DFT results

Crystal & Symmetry & System & Functional & Remark & Result \\
\hline
Mg$_{4}$HgSeTe$_{4}$ & I$\bar{4}$ & - & r²SCAN & - & average electron effective mass 0.21 m₀ \\
Ga2NP & R3m & +2% uniaxial strain along [1-100] & WC & - & DOS within ~0.2 eV of E$_{F}$ 0.073 states/eV per atom \\
V$_{2}$Mn & I4/mmm & biaxially strained by -1% in the (110) plane & HISS & without LO-TO splitting & highest Γ-point phonon frequency 429 cm^-1 \\
PtPdCo$_{4}$ & F$\bar{4}$3m & - & PET-OMat-S (machine-learned potential) & - & K$_{0}$ 169 GPa \\